Simulation summary

- CBr₄ in No. 15: HSE06+D3 calculated VBM–CBM gap 4.40 eV